Computed values

| compound | symmetry | system | theory | remark | result |
|---|---|---|---|---|---|
| a-InGaZnO<sub>4</sub> (cooling rate 270 K/ps) | - | O atom (neighbours Ga at 1.87 Å (which has 3 O), Zn at 2.04 Å (4 O), In at 2.18 Å (5 O), In at 2.29 Å (6 O); 3.25 Å from the defect) at an O vacancy (charge 0; the missing O was bonded to 1 In and 2 Ga; nearest metals Ga at 1.7 Å, In at 2.0 Å, Ga at 2.1 Å, Ga at 3.0 Å and Zn at 3.3 Å) | LAK with a full core hole on r2SCAN geometries | such values missed their lab check; a learned potential made the glass | shift of the onset of the O K-edge absorption (relative to the same atom without the defect) -0.57 eV; shift of the centroid of the O K-edge absorption (relative to the same atom without the defect) 0.27 eV |
| gas-phase dissociative ionization e⁻ + SnHMe3 → SnMe3 + H⁺ + 2 e⁻ | - | - | B2GP-PLYP-D3(BJ)//ωB97X-D3(BJ) | not checked against measurements | thermochemical threshold energy at 0 K 16.74 eV |
| N on O's site in a stack of amorphous Al2O3 between TaN(001) electrodes with 4.8 more O per nm² | - | 8.8 Å from the electrode's outer plane at interface 1, in the amorphous Al2O3, at a site bonded to 3 Al, 8.0×10¹³ per cm² | DFT (r2SCAN) | one site in one model; a lone defect's would differ; not checked against measurements | formation energy at the electrode's Fermi level (against N2 molecules and O2 molecules) 4.29 eV |
| gaseous SiClBrI | - | name: bromochloroiodosilyl radical | r2SCAN-D4//ωB97X-D3(BJ) | not checked against measurements | vertical ionization energy 8.57 eV; vertical electron affinity 1.95 eV; adiabatic electron affinity 2.91 eV; anion vertical detachment energy 3.51 eV |
| germanium | - | substitutional Cu impurity (CuGe), net spin moment: 2 μB for charge -1, 1 μB for charge -2 | DFT (r2SCAN) | the spin is unsure; depends on the cell's size; such values missed their lab check | emission width at 0 K (hole capture at charge -2) 0.04 eV |
| reaction Ir(Cp)* → Ir(cyclo[CCHCHCHCH])* + H* on Al/Ir-terminated IrAl(110) | - | - | optB88-vdW//rev-vdW-DF2 | this method puts whole depositions too far uphill | reaction energy (each species adsorbed separately) 0.33 eV |
| GeSi<sub>3</sub> | P-4m2 | Zr on the Si site (ZrSi), at the 2g position of the ordered alloy, a site surrounded by 2 Si and 2 Ge atoms at 2.38 Å on average, with chemical potentials set to their elemental values | hybrid DFT (HSE06) | a hybrid suits this metal reservoir poorly; not checked against measurements | formation energy with Fermi level in mid gap 2.01 eV; most stable charge with Fermi level in mid gap 0.00 e; formation energy with Fermi level at valence band top (charge 0) 2.01 eV |
| dissociation of adsorbed SiH<sub>2</sub>N(CH<sub>3</sub>)<sub>2</sub> into SiHN(CH<sub>3</sub>)<sub>2</sub>* and H* on Si-terminated NbSi<sub>2</sub>(10-12) | - | - | rev-vdW-DF2 | this method missed its lab check | activation barrier from the adsorbed reactant 0.31 eV |
| added oxygen atom in amorphous Ru<sub>50</sub>Ta<sub>50</sub> | - | mean over sampled cells, zero-point vibrations neglected | PBEsol on rescaled r2SCAN geometries | not checked against measurements; a learned potential made the glass | solution energy at the most stable site (per atom, from triplet O2 gas) -3.31 eV |
| a-Si<sub>3</sub>N<sub>4</sub> surface at coverages of 4.3 nm⁻² for NH<sub>2</sub> and 4.3 nm⁻² for NH | - | C atom (in C2H4O; bonded to 3 H and C) of reacted MeCHO (inserted into a surface Si-N bond), surface concentration Γ = 0.86 nm⁻² | r2SCAN ΔSCF on r2SCAN+rVV10 geometries | not checked against measurements; one small patch, and a learned potential made the glass; the surface is metastable, as it has a lower form; other products may be lower | core-level C 1s binding-energy shift (relative to C bonded to 3 H and C in gaseous MeCHO) -2.25 eV; initial-state part of the C 1s shift (relative to C bonded to 3 H and C in gaseous MeCHO) -1.02 eV; final-state (screening) part of the C 1s shift (relative to C bonded to 3 H and C in gaseous MeCHO) -1.23 eV |
| gas-phase NH<sub>2</sub> elimination from Y(NH<sub>2</sub>)⁺ leaving bare Y⁺ | - | - | ωB97M-V//ωB97X-D3(BJ) | not checked against measurements; a ground state's spin is unsure; spin-contaminated | dissociation energy at 0 K 4.33 eV |
| monoclinic HfO2 | P21/c | Mn on Hf's site, charge +1, spin 2, about C1 symmetry, nucleus: O with 3 Hf at 2.05 to 2.14 Å, 5.19 Å from the atom with the most spin | hybrid DFT (HSE06) | the ground state is unsure; the sign means little, as η is near 1 | quadrupole coupling eQVzz/h of ¹⁷O -0.72 MHz; field-gradient asymmetry η 0.95 |
| (101) face of alpha-cristobalite SiO<sub>2</sub> carrying 4.9 hydroxyls per square nanometre as single silanols | - | C atom (in C7H11Ru; bonded to 2 H, C and Ru; one of 2 alike) of the adsorbed product of the step O-H* + Ru(EtCp)(dmpd) → O-Ru(dmpd)* + EtCpH (dmpd = 2,4-dimethylpentadienyl), surface concentration Γ = 0.61 nm⁻² | r2SCAN ΔSCF on r2SCAN+rVV10 geometries | its lab check passed, but had no case like this; the product may have lower forms | core-level C 1s binding energy (from the vacuum level of the adsorbate-free surface, calibrated to one measured line) 289.68 eV |
| interfacial Ge dangling bond (Si₂Ge back-bonds) at SiO<sub>2</sub> on unstrained Si<sub>0.25</sub>Ge<sub>0.75</sub>(001) | - | 0.9 Å into the Si0.25Ge0.75 from interface 1, total charge 0, reaction: Ge-H → bare Ge + H in a nearby bond | hybrid DFT (HSE06) | one path at one site in one model; this method missed its lab check | forward barrier 2.20 eV |
| 8-layer stack of H-MoTe2 in AbA BcB CaC AbA BcB CaC AbA BcB stacking | - | registry given bottom first, anions in caps | optB86b-vdW | not checked against measurements | mean electrostatic potential at layer 2's atoms minus layer 1's (from the bottom) -46.4 mV; mean electrostatic potential at layer 3's atoms minus layer 2's (from the bottom) -56.6 mV; mean electrostatic potential at layer 4's atoms minus layer 3's (from the bottom) -56.4 mV; mean electrostatic potential at layer 5's atoms minus layer 4's (from the bottom) -56.2 mV; mean electrostatic potential at layer 6's atoms minus layer 5's (from the bottom) -56.2 mV; mean electrostatic potential at layer 7's atoms minus layer 6's (from the bottom) -56.4 mV |
| otherwise clean GaN(10-10) | - | band of the bend of NH bonded to three Ga (2 modes per cell) at the reacting site before the step H* + H* → H2(g) (at two bonded surface atoms (Ga-H and N-H)), A<sub>cell</sub> = 1.3 nm² | r2SCAN+rVV10 | - | harmonic wavenumber of the band's lowest mode 939 cm-1; harmonic wavenumber of the band's highest mode 949 cm-1; harmonic wavenumber (as seen by a field normal to the surface) 949 cm-1; harmonic wavenumber (as seen by a field parallel to the surface) 943 cm-1 |
| Li<sub>3</sub>In<sub>2</sub> | R-3m | r2SCAN-relaxed structure | r2SCAN with spin–orbit coupling | - | ballistic conductance per area (across the (0001) plane) 0.367 ×10¹⁵ S/m²; ballistic conductance per area (across the (10-10) plane) 0.456 ×10¹⁵ S/m²; ballistic conductance per area (across the (11-20) plane) 0.457 ×10¹⁵ S/m²; ballistic conductance per area (across the (10-11) plane) 0.437 ×10¹⁵ S/m² |
| initially unpassivated TiN(100) with chlorine adsorbed to an areal density of 8.4 atoms/nm² | - | A = 0.71 nm² per surface cell | r2SCAN+rVV10 | - | work function 6.13 eV; change in work function from the unmodified surface 3.33 eV |
| substrate-free ZrO<sub>2</sub> film 8 cation layers thick, cut parallel to the (001) plane of the monoclinic P21/c crystal | - | H<sub>2</sub>O coverage of 2 per 27 Å² on each side | r2SCAN on r2SCAN+rVV10 geometries | not checked against measurements | energy relative to the bulk monoclinic (P21/c) phase and free H2O at 0 K -19.7 meV per cation |
| rutile-type TiO<sub>2</sub> with 1 substitutional Zn on the Ti sublattice and 2 interstitial H per 8-formula-unit cell | - | lowest-energy configuration found, relaxed to zero stress, space group Cm | DD-PBE0 on r2SCAN+rVV10 geometries | not checked against measurements | theoretical band gap 3.80 eV |
| gallium arsenide | - | vacancy on the Ga sublattice neighboring Sn on the Ga site (VGa–SnGa), charge -2, atom: As with 2 Ga at 2.45 Å and 1 Sn at 2.59 Å, 2.1 Å from the defect | PBEsol ΔSCF on r2SCAN geometries | such values missed their lab check; one k-point can split like atoms by about 0.3 eV | core-level As 3d binding-energy shift (relative to the perfect crystal) -0.65 eV |
| rock-salt TiC | Fm-3m | Ga on Ti's site | DFT (PBEsol) | not checked against measurements | isotropic principal value of the elastic dipole (positive if it expands the crystal) 2.5 eV |
| tetragonal Ni<sub>12</sub>P<sub>5</sub> | - | - | rev-vdW-DF2 | not checked against measurements; has imaginary modes | formation energy (from solid Ni and black phosphorus) -0.48 eV/atom |
| the gas-phase dissociative electron attachment e⁻ + PbOF → PbF⁻ + O | - | - | ωB97M-V//ωB97X-D3(BJ) | not checked against measurements | thermochemical threshold energy at 0 K 1.77 eV |
| amorphous Al2O3 on amorphous SiO2 | - | O atom (bonded to 1 H at 0.98 Å and 2 Al at 1.80 to 1.81 Å; bonded to the added H; 0.5 Å into the amorphous SiO2 from the interface) at interstitial H (charge +1; 1.5 Å into the amorphous SiO2 from the interface) in a stack | PBEsol ΔSCF on HSE06 geometries | atoms' shifts narrowly missed their lab check; one small model of the interface; includes a wider rearrangement of the stack | core-level O 1s binding-energy shift (relative to the same atom without the defect) 1.74 eV; initial-state part of the O 1s shift (relative to the same atom without the defect) 1.22 eV; final-state (screening) part of the O 1s shift (relative to the same atom without the defect) 0.52 eV |
| organosilicate glass (SiCOH) with one methyl group to three Si (modelled as Si30C10O55H30) | - | reaction Si-O + HCl → Si-Cl + H-O of one molecule with one Si-O bond, lowest found in a search over such bonds | r2SCAN on r2SCAN+rVV10 geometries | barely checked against measurements; the glass is a bond-switching model; probably about 0.2 eV too low, to judge by coupled cluster on molecules | transition-state energy (relative to the free gas and the empty glass) 0.99 eV |
| reaction 8/3 MoSi2(s) + Mo(C6H6)2(g) → 11/3 MoC(s) + 16/3 SiC(s) + 3 CH4(g) | - | - | optB88-vdW//rev-vdW-DF2 | this method missed its lab check, putting depositions too far uphill | electronic reaction energy -6.73 eV; reaction free energy with each gas at 1 bar (200 °C) -8.04 eV; reaction free energy with each gas at 1 bar (300 °C) -8.23 eV; reaction free energy with each gas at 1 bar (400 °C) -8.42 eV |
| elementary step MoI<sub>2</sub>* → MoI* + I* on Si-terminated MoSi<sub>2</sub>(10-11) (hexagonal phase) | - | - | harmonic transition-state theory on r2SCAN+rVV10//rev-vdW-DF2 | the same calculation in rev-vdW-DF2 missed its lab check on barriers; the surface itself rearranges | log10 of the forward rate constant in s⁻¹ (200 °C) 9.3; log10 of the forward rate constant in s⁻¹ (300 °C) 9.8; log10 of the forward rate constant in s⁻¹ (400 °C) 10.2; log10 of the backward rate constant in s⁻¹ (300 °C, per site at unit coverages) 7.4 |
| F-terminated α-Al<sub>2</sub>O<sub>3</sub>(0001) with a bridging F coverage of 15.3 nm⁻² | - | surface O atom (bonded to 4 Al; 2.1 Å below the surface's top heavy atom; one of 21 alike) | HSE06 ΔSCF on r2SCAN+rVV10 geometries | its lab check passed, but had no case like this | core-level O 1s binding energy (from the vacuum level, calibrated to one measured line) 538.25 eV |
| gaseous HfI(NMe2)⁺ | - | doublet, cation of: (dimethylamido)iodohafnium | ωB97X-D3(BJ) | - | Hf-I distance 2.584 Å; Hf-N distance 1.936 Å; I-Hf-N angle 111 degrees |
| amorphous Ga-Zn-O with Ga:Zn = 2:1 | - | H atom (neighbours Ga at 1.66 Å (which has 3 O), Zn at 1.80 Å (3 O); nearest O at 2.51 and 2.71 Å) at an O vacancy holding one H (charge 0; as H on metal; the missing O was bonded to 2 Ga and 1 Zn; nearest metals Ga at 1.7 Å, Ga at 2.1 Å, Zn at 2.2 Å, Ga at 3.1 Å and Ga at 3.3 Å) | LAK on r2SCAN geometries | not checked against measurements; a learned potential made the glass; it may ionize in a larger cell; this form is never the stable one in HSE06 | isotropic ¹H hyperfine coupling 52 MHz; principal ¹H hyperfine value (smallest in size) 46.2 MHz; principal ¹H hyperfine value (middle in size) 46.6 MHz; principal ¹H hyperfine value (largest in size) 63.3 MHz |
| O vacancy near the interface of SiO<sub>2</sub> on the (0001) and (000-1) faces of 4H-SiC | - | 0.7 Å into the amorphous SiO2 from interface 2, the C face, (000-1), of 4H-SiC against SiO2, at a site bonded to 1 C + 1 Si, Fermi level at the VBM of 4H-SiC, against O2 molecules | HISS | one site in one model; not checked against measurements | formation energy (charge +1) 3.74 eV; formation energy (charge 0) 3.47 eV; formation energy (charge -1) 7.90 eV |